Calculated properties

| Compound | Symmetry | Case | Theory | Remark | Result |
|---|---|---|---|---|---|
| InGaZnO4 in a low-density amorphous state at 5.53 g/cm³ | - | Zn atom (neighbours O at 1.94, 1.99 and 2.02 Å; H at 1.65 Å; nearest metal Zn at 2.92 Å; 1.65 Å from the defect) at interstitial H (charge -1; as H on metal; nearest metals Zn at 1.7 Å, Zn at 1.7 Å, Ga at 3.3 Å, Zn at 3.5 Å and In at 3.7 Å) | HSE06 ΔSCF on r2SCAN geometries | not checked against measurements; a learned potential made the glass; usually not the lowest form at this charge; without the cell's charged background, about 0.2 eV higher per unit of positive charge | Zn 2p BE shift vs. mean Zn BE of the defect-free film -0.32 eV |
| wurtzite ZnO | P63mc | lithium substitutional on zinc (Li_Zn), charge -1, atom: Zn with 4 O at 1.93 to 2.01 Å, 3.2 Å from the defect | r2SCAN ΔSCF | such values missed their lab check, which had only other elements | EB(Zn 2p) − EB(Zn 2p, perfect crystal) -0.51 eV; initial-state Zn 2p binding-energy shift with respect to the pristine crystal -0.51 eV; core-hole screening component of the zinc 2p XPS chemical shift vs. the defect-free crystal 0.00 eV |
| In-Zn-O in the amorphous phase (In:Zn at. ratio 1:3) | - | Zn atom (neighbours O at 1.95, 1.97 and 2.03 Å; H at 1.64 Å; nearest metal Zn at 2.82 Å; 1.64 Å from the defect) at an O vacancy holding one H (charge -1; as H on metal; the missing O was bonded to 2 In and 2 Zn; nearest metals Zn at 1.8 Å, In at 2.0 Å, In at 2.3 Å, Zn at 2.4 Å and Zn at 3.3 Å) | LAK ΔSCF on r2SCAN geometries | not checked against measurements; a learned potential made the glass; it may ionize in a larger cell; metals trap two of the electrons, and in HSE06 such forms are almost never as stable as charge +1; without the cell's charged background, about 0.2 eV higher per unit of positive charge | Zn 2p BE shift vs. mean Zn BE of the defect-free film 0.34 eV |
| Al2O3 on In3GaZn2O8 (both amorphous) | - | Zn atom (bonded to 4 O at 1.90 to 2.11 Å; 7.1 Å into the amorphous In3GaZn2O8 from the interface) in a stack | HSE06 ΔSCF | atoms' shifts narrowly missed their lab check; one small model of the interface | Zn 2p core-level shift with respect to the mean binding energy in the a-In3GaZn2O8 interior 0.33 eV |
| amorphous Ga-Zn oxide (Ga:Zn = 1:1) | - | Zn atom (neighbours O at 1.97, 1.98 and 2.06 Å; H at 1.65 Å; nearest metal Ga at 2.93 Å; 1.65 Å from the defect) at interstitial H (charge -1; as H on metal; nearest metals Zn at 1.7 Å, Zn at 1.9 Å, Ga at 2.4 Å, Ga at 3.2 Å and Zn at 3.3 Å) | HSE06 ΔSCF on r2SCAN geometries | not checked against measurements; a learned potential made the glass; usually not the lowest form at this charge; without the cell's charged background, about 0.2 eV higher per unit of positive charge | Zn 2p BE shift vs. mean Zn BE of the defect-free film 0.06 eV |
| Ga-Zn-O in the amorphous phase (Ga:Zn at. ratio 1:2) | - | Zn atom (neighbours O at 2.00, 2.02, 2.12, 2.16 and 2.17 Å; nearest metal Zn at 2.82 Å), defect-free, quenched sample 2 | HSE06 ΔSCF on r2SCAN geometries | not checked against measurements; a learned potential made the glass | Zn 2p BE shift vs. mean Zn BE of the defect-free film 0.01 eV |
| Ga-Zn-O in the amorphous phase (Ga:Zn at. ratio 1:5) | - | Zn atom (neighbours O at 1.88, 1.99 and 2.03 Å; H at 1.63 Å; nearest metal Zn at 2.65 Å; 1.63 Å from the defect) at an O vacancy holding one H (charge +1; as H on metal; the missing O was bonded to 4 Zn; nearest metals Zn at 1.7 Å, Zn at 2.1 Å, Zn at 2.7 Å, Zn at 2.7 Å and Ga at 3.2 Å) | r2SCAN ΔSCF | not checked against measurements; a learned potential made the glass; without the cell's charged background, about 0.2 eV higher per unit of positive charge | Zn 2p BE shift vs. mean Zn BE of the defect-free film 0.15 eV |
| a-In–Ga–Zn–O with cation ratio In:Ga:Zn = 2:1:3 | - | Zn atom (with a share of the trapped electrons; neighbours O at 1.93, 2.03 and 2.17 Å; nearest metal Zn at 2.41 Å; 2.7 Å from the defect) at interstitial H (charge -1; as a hydroxyl; nearest metals Zn at 2.3 Å, Zn at 2.4 Å, Zn at 2.5 Å, In at 2.5 Å and Zn at 2.7 Å) | LAK ΔSCF on r2SCAN geometries | not checked against measurements; a learned potential made the glass; it may ionize in a larger cell; metals trap two of the electrons, and in HSE06 such forms are almost never as stable as charge +1; includes a lasting rearrangement of the glass; without the cell's charged background, about 0.2 eV higher per unit of positive charge | Zn 2p BE shift vs. mean Zn BE of the defect-free film -0.23 eV |
| amorphous In-Ga-Zn oxide (In:Ga:Zn = 4:2:3) | - | Zn atom (neighbours O at 1.80, 1.87 and 1.97 Å; nearest metal In at 2.99 Å), defect-free, quenched sample 1 | r2SCAN ΔSCF | not checked against measurements; a learned potential made the glass | Zn 2p BE shift vs. mean Zn BE of the defect-free film 0.82 eV |
| a-In–Ga–Zn–O with cation ratio In:Ga:Zn = 1:1:2 | - | Zn atom (with a share of the trapped electrons; neighbours O at 1.94, 2.02 and 2.02 Å; nearest metal In at 2.66 Å; 1.62 Å from the defect) at an O vacancy (charge 0; the missing O was bonded to 1 In, 1 Ga and 2 Zn; nearest metals Zn at 1.6 Å, In at 1.9 Å, Zn at 2.3 Å, Ga at 2.5 Å and Zn at 3.2 Å) | r2SCAN ΔSCF | not checked against measurements; a learned potential made the glass; it may ionize in a larger cell; includes a lasting rearrangement of the glass | Zn 2p BE shift vs. mean Zn BE of the defect-free film -0.42 eV |
| In-Zn-O in the amorphous phase (In:Zn at. ratio 1:1) | - | Zn atom (neighbours O at 1.88, 1.90, 1.93 and 2.30 Å; nearest metal In at 3.01 Å), defect-free, quenched sample 2 | r2SCAN ΔSCF | not checked against measurements; a learned potential made the glass | Zn 2p BE shift vs. mean Zn BE of the defect-free film 0.26 eV |
| In-Zn-O in the amorphous phase (In:Zn at. ratio 2:1) | - | Zn atom (neighbours O at 1.94, 1.95 and 1.97 Å; H at 1.78 Å; nearest metal Zn at 2.97 Å; 1.78 Å from the defect) at an O vacancy holding two H (charge 0; as two H on metals; the missing O was bonded to 2 In and 2 Zn; nearest metals In at 2.1 Å, Zn at 2.2 Å, Zn at 2.3 Å, In at 2.3 Å and Zn at 3.3 Å) | r2SCAN ΔSCF | not checked against measurements; a learned potential made the glass | Zn 2p BE shift vs. mean Zn BE of the defect-free film 0.09 eV |
| amorphous In-Ga-Zn oxide (In:Ga:Zn = 5:1:6) | - | Zn atom (with a share of the trapped electrons; neighbours O at 1.91, 2.12 and 2.13 Å; nearest metal Zn at 2.39 Å; 4.11 Å from the defect) at interstitial H (charge -1; as a hydroxyl; nearest metals Zn at 2.3 Å, Zn at 2.4 Å, Zn at 2.8 Å, Zn at 2.8 Å and In at 2.8 Å) | HSE06 ΔSCF on r2SCAN geometries | not checked against measurements; a learned potential made the glass; it may ionize in a larger cell; metals trap two of the electrons, and in HSE06 such forms are almost never as stable as charge +1; includes a lasting rearrangement of the glass; without the cell's charged background, about 0.2 eV higher per unit of positive charge | Zn 2p BE shift vs. mean Zn BE of the defect-free film 0.33 eV |
| HfO2 on InGaZn4O7 (both amorphous) | - | Zn atom (bonded to 5 O at 2.04 to 2.17 Å; 1.7 Å into the amorphous HfO2 from the interface) in a stack | HSE06 ΔSCF | atoms' shifts narrowly missed their lab check; one small model of the interface; includes this model's interface dipole | Zn 2p core-level shift with respect to the mean binding energy in the a-InGaZn4O7 interior -0.21 eV |
| amorphous In-Zn oxide (In:Zn = 1:5) | - | Zn atom (neighbours O at 1.95, 1.99 and 2.01 Å; H at 1.63 Å; nearest metal Zn at 2.81 Å; 1.63 Å from the defect) at an O vacancy holding one H (charge -1; as H on metal; the missing O was bonded to 4 Zn; nearest metals Zn at 1.8 Å, Zn at 1.9 Å, Zn at 2.2 Å, Zn at 2.8 Å and Zn at 3.4 Å) | r2SCAN ΔSCF | not checked against measurements; a learned potential made the glass; it may ionize in a larger cell; metals trap two of the electrons, and in HSE06 such forms are almost never as stable as charge +1; without the cell's charged background, about 0.2 eV higher per unit of positive charge | Zn 2p BE shift vs. mean Zn BE of the defect-free film -0.11 eV |
| a-In–Ga–Zn–O with cation ratio In:Ga:Zn = 2:1:1 | - | Zn atom (neighbours O at 1.83, 1.87, 1.96 and 2.31 Å; nearest metal Zn at 2.80 Å; 2.4 Å from the defect) at interstitial H (charge +1; as a hydroxyl; nearest metals Zn at 2.4 Å, Ga at 2.5 Å, In at 2.7 Å, Zn at 2.8 Å and Ga at 3.1 Å) | r2SCAN ΔSCF | not checked against measurements; a learned potential made the glass; without the cell's charged background, about 0.2 eV higher per unit of positive charge | Zn 2p BE shift vs. mean Zn BE of the defect-free film 0.22 eV |
| a-In–Ga–Zn–O with cation ratio In:Ga:Zn = 2:2:1 | - | Zn atom (neighbours O at 1.89 and 1.97 Å; H at 1.59 Å; nearest metal Ga at 3.01 Å; 1.59 Å from the defect) at interstitial H (charge -1; as H on metal; nearest metals Zn at 1.6 Å, In at 2.3 Å, In at 2.6 Å, Ga at 3.4 Å and In at 3.6 Å) | HSE06 ΔSCF on r2SCAN geometries | not checked against measurements; a learned potential made the glass; usually not the lowest form at this charge; without the cell's charged background, about 0.2 eV higher per unit of positive charge | Zn 2p BE shift vs. mean Zn BE of the defect-free film 0.73 eV |
| a-In–Ga–Zn–O with cation ratio In:Ga:Zn = 3:1:2 | - | Zn atom (neighbours O at 1.93, 1.95 and 2.04 Å; H at 1.63 Å; nearest metal Zn at 2.88 Å; 1.63 Å from the defect) at an O vacancy holding one H (charge -1; as H on metal; the missing O was bonded to 2 In, 1 Ga and 1 Zn; nearest metals Zn at 1.9 Å, Ga at 2.0 Å, In at 2.1 Å, In at 2.4 Å and Ga at 3.4 Å) | HSE06 ΔSCF on r2SCAN geometries | not checked against measurements; a learned potential made the glass; it may ionize in a larger cell; metals trap two of the electrons, and in HSE06 such forms are almost never as stable as charge +1; without the cell's charged background, about 0.2 eV higher per unit of positive charge | Zn 2p BE shift vs. mean Zn BE of the defect-free film 0.49 eV |
| amorphous In-Ga-Zn oxide (In:Ga:Zn = 1:2:1) | - | Zn atom (with a share of the trapped electrons; neighbours O at 1.89, 1.98 and 2.04 Å; nearest metal Ga at 2.38 Å; 3.44 Å from the defect) at an O vacancy holding one H (charge -1; as H on metal; the missing O was bonded to 1 In, 2 Ga and 1 Zn; nearest metals Zn at 1.8 Å, In at 2.2 Å, Ga at 2.4 Å, Ga at 3.1 Å and Zn at 3.4 Å) | r2SCAN ΔSCF | not checked against measurements; a learned potential made the glass; it may ionize in a larger cell; metals trap two of the electrons, and in HSE06 such forms are almost never as stable as charge +1; without the cell's charged background, about 0.2 eV higher per unit of positive charge | Zn 2p BE shift vs. mean Zn BE of the defect-free film -0.53 eV |
| Al2O3 on InGa3Zn2O8 (both amorphous) | - | Zn atom (bonded to 4 O at 1.87 to 2.26 Å; 2.3 Å from the defect's centre; 0.8 Å into the amorphous InGa3Zn2O8 from the interface) at a Ga vacancy with added 2 H (charge -1; 2.4 Å into the amorphous InGa3Zn2O8 from the interface) in a stack | r2SCAN ΔSCF on HSE06 geometries | atoms' shifts narrowly missed their lab check; one small model of the interface; includes a wider rearrangement of the stack | core-level shift (CLS) of Zn 2p from its mean binding energy inside the pristine (defect-free) amorphous InGa3Zn2O8 0.06 eV |